Simulation summary

According to PBEsol, a substitutional Co impurity at the Ni site in YNi₄Zn₈ [C2/m, no. 12] (1 in 8) has a density of states within about 0.4 eV of the Fermi level of 0.560 states/eV per atom.
At the PBEsol level, a (11-20)-oriented HoTlS₂ surface [R-3m, no. 166] (4.0 Å film) (remark: not the ground state) shows an ionization potential of 5.32 eV.
According to MACE-MPA-0 (machine-learned potential), PdNiGe [P-62m, no. 189] has a volume of 13.7 Å³ per atom.
According to r2SCAN, Ba₂LaRuS₃O₃ [Fmm2, no. 42] has a largest spin moment on one atom of 1.602 μB.
According to OFR2, a substitutional K impurity at the Ba site in BaHgSnS₄ [Ama2, no. 40] (1 in 4) (remark: doubtful: it includes the strain energy of another functional's geometry) has a substitution energy of 3.65 eV.
At the HSEsol level, an atomically thin sheet of YHBrI [R3m, no. 160] (3 layers) (remark: doubtful) shows an electron affinity of 3.03 eV.
According to TASK, the (001) surface of Ba2GaSe [Cmcm] (9.1 Å film) has a density of states within about 0.2 eV of the Fermi level of 0.178 states/eV per atom.
At the HSE03 level, a (010)-oriented Fe₂Co₂Al₇ surface [C2/m, no. 12] (11.1 Å film) (remark: doubtful: it includes the strain energy of another functional's geometry) shows a surface energy of 1.84 J/m².
At the HSE06 level, a substitutional Sc impurity at the Al site (6-fold site) in theta-Al₂O₃ (1 in 24) shows a lattice constant a of 11.87 Å, a lattice constant b of 2.927 Å, a lattice constant c of 5.630 Å, a mean distance from the doped site to its 6 nearest neighbours of 2.070 Å and a change in volume per atom of 1.582 %.
According to SevenNet-0 (machine-learned potential), a (110)-oriented Nb₅Ir₄Pd surface [P4/mmm, no. 123] (8.0 Å film) has a surface energy of 1.85 J/m².
According to PBEsol, a substitutional Ag impurity at the Ti site in TiMnCu₄Ga₂ [P4/mmm, no. 123] (1 in 4) has a density of states within about 0.4 eV of the Fermi level of 0.429 states/eV per atom, a spin polarisation near the Fermi level of 1.81 %, a net spin moment of the cell of 14.81 μB and a largest spin moment on one atom of 3.490 μB.
According to HISS, an atomically thin sheet of CaMnCl₆ [C2, no. 5] (1 layer) has an ionization potential of 9.30 eV.
At the SevenNet-l3i5 (machine-learned potential) level, Cu₂ZrS₃ [C2/m, no. 12] (remark: without LO-TO splitting) shows a highest zone-center phonon frequency of 349 cm⁻¹.
According to HSE06, Cs6Tl3Ti3Br16Cl2 [I4mm] (far pair) (remark: doubtful) has a theoretical widest gap near the Fermi level of 2.663 eV.
At the AM05 level, a substitutional Cd impurity at the Cu site in Ti₂CoCu [Fm-3m, no. 225] (1 in 8) shows a density of states within about 0.4 eV of the Fermi level of 1.245 states/eV per atom.
At the PBEsol level, a neutral vacancy on the C sublattice (site 3 of 7) in Zr₃Ta₄C₇ [P1, no. 1] (42-atom cell, from the pure elements) shows a formation energy of 0.51 eV.
At the HSEsol level, a (110)-oriented MgIr₄ surface [I4/m, no. 87] (4.3 Å film) shows a theoretical band gap of 0.00 eV.
According to LDA, a (100)-oriented TaNb₂Al₉ surface [C2/m, no. 12] (8.6 Å film) has a work function of 4.06 eV.
At the PBEsol level, a substitutional Ga impurity at the In site in CuAu-type CuInS₂ (1 in 8) shows a substitution energy of -0.35 eV.
At the HSEsol+SOC level, a (10-11)-oriented BaAl₂Ti₂O₈ surface [P-3, no. 147] (12.3 Å film) shows a theoretical band gap of 5.77 eV.
According to r2SCAN, a (10-11)-oriented Co₂Ag surface [P-3m1, no. 164] (8.9 Å film) has a density of states within about 0.2 eV of the Fermi level of 0.700 states/eV per atom, a spin polarisation near the Fermi level of -62.59 % and a largest spin moment on one atom of 2.064 μB.
At the mTASK level, Ta substituting for Zr in ZrNbO4F [P2221] (1 in 4) shows a theoretical widest gap near the Fermi level of 4.271 eV and a theoretical gap between filled and empty levels of 0.000 eV.
According to r2SCAN, Ga substituting for Cd (next to 4 Se) in Cd3Se2Te [P31m] (1 in 18) has a substitution energy of 1.10 eV.
According to optB88-vdW, a substitutional Hf impurity at the W site (site 2 of 3) in NbW₆Mo [Cmmm, no. 65] (1 in 24) has a density of states within about 0.4 eV of the Fermi level of 0.451 states/eV per atom.